Simulation summary

| Crystal | Case | Method | Remark | Quadrupole interaction constant C_Q of the ⁷¹Ga nucleus [MHz] |
|---|---|---|---|---|
| glassy InGaZnO4 | Ga atom (bonded to 4 O; 3.98 Å from the defect) at an O vacancy (charge 0; the missing O was bonded to 3 In and 1 Ga; nearest metals Ga at 1.8 Å, In at 2.0 Å, In at 2.3 Å, In at 2.6 Å and Ga at 3.6 Å) | HSE06 on r2SCAN geometries | such values missed their lab check; a learned potential made the glass; it may ionize in a larger cell | 15.7 |